DFT results

We ran r²SCAN on Ca3Pt2Si2 (space group Pbcm, #57) (face: (1 0 0), rich: Si) and found that its surface energy of the lowest termination of (100) at the Si-rich limit is 0.99 J/m² and its work function of the lowest termination of (100) at the Si-rich limit is 2.78 eV.